Simulation summary

Within PET-OMat-S+D3(BJ) (machine-learned potential), ordered Hf0.5Zr0.5SiO4 [I-4m2] (+2.25% shear strain between [110] and [001]) is found to have an energy relative to the unstrained structure of 1.849 meV per atom and a shear stress component of 2.411 GPa. NiCo2RuSi8 [Pmmm] (+1.5% biaxial strain in the (001) plane) was studied in DFT (PBEsol) (remark: doubtful), where its energy relative to the unstrained structure equals 4.117 meV per atom. Within modified Tersoff (force field), 2H-elemental silicon (+2.4% uniaxial strain along [1-100]) is found to have an energy relative to the unstrained structure of 6.210 meV per atom and a uniaxial stress σ (positive in tension) of 4.103 GPa. Within MACE-MPA-0 (machine-learned potential), AlCo2Cr [Fm-3m] (+1.5% biaxial strain in the (111) plane) is found to have an energy relative to the unstrained structure of 5.924 meV per atom and an average in-plane normal stress (+ tensile, − compressive) of 5.315 GPa. cubic LaAlO3 [Pm-3m] (+3% uniaxial strain along [111]) was studied in PET-OMAD-S (machine-learned potential), where its energy relative to the unstrained structure equals 9.515 meV per atom and its uniaxial stress σ (positive in tension) equals 8.727 GPa. A 2D form of PbSe (lead monoselenide) (+0.5% uniaxial strain in its plane, at right angles to a shortest lattice vector) was studied in GFN1-xTB (tight binding), where its energy relative to the unstrained structure equals 0.123 meV per atom and its in-plane uniaxial stress (+ tensile, − compressive) equals 0.185 N/m. LaRhGe3 [I4mm] (-3% biaxial strain in the (110) plane) was studied in MACE-MPA-0 (machine-learned potential), where its energy relative to the unstrained structure equals 18.73 meV per atom and its average in-plane normal stress (+ tensile, − compressive) equals -5.021 GPa. Within DFT (r2SCAN), corundum-type gallium sesquioxide (+2.4% biaxial strain in the (0001) plane, other dimensions held) is found to have an energy relative to the unstrained structure of 20.12 meV per atom and an average in-plane normal stress (+ tensile, − compressive) of 13.02 GPa.